The Li interstitial (Li_i) in triclinic BiTaO4 was studied in r²SCAN, against HSE06's band edges, where its donor CTL below the CB minimum equals 0.41 eV, its EA − EV equals 3.77 eV and its deepest defect level measured from the nearest band edge equals 0.41 eV.
tetragonal CuInGeS4 (I-4) was studied in HSE06, where its computed Eg (direct) equals 2.41 eV and its computed Eg^SOC equals 2.41 eV.
Within r²SCAN+rVV10, tetragonal AgCuZnSnTe4 (I-4) is found to have an E_form of -0.23 eV/atom.
Within r2SCAN, a neutral O monovacancy (V_O) in triclinic Al11O15N (P1) is found to have a net moment change per monovacancy (ΔM_vac) of 0.00 μ_B.
Within r2SCAN, tetragonal ScTiN2 (I41/amd) is found to have a bulk modulus B0 of 253 GPa.
Within r²SCAN+rVV10, orthorhombic La2Pb5 (Cmmm) is found to have a net magnetization of 0.00 μB per atom.
Within r²SCAN+U, Ba7La16Cu4CoPt4O40 (P1) is found to have an E_form of -2.89 eV/atom.
Within r2SCAN, a (130)-oriented orthorhombic MgAgZn surface (Cmcm) is found to have a surface energy per unit area of 0.84 J m⁻².